Computed values

We ran r2SCAN on the (0001) surface of ScBe4C2N (R3m) (remark: may be polar) and found that its surface energy per unit area is 1.74 J/m2.